DFT results

Crystal; Symmetry; Functional; Result; experiment
Cs2TiI6; Fm-3m, no. 225; HSE06; calculated E_gap 1.8 eV; band gap 1.02 eV
U3Rh2HgZn3; P-62m, no. 189; PET-OMat, Reuss's bound at 300 K, on a structure that the potential relaxed and DFT didn't; MLFF Reuss bound on the bulk modulus at T = 300 K 101 GPa; -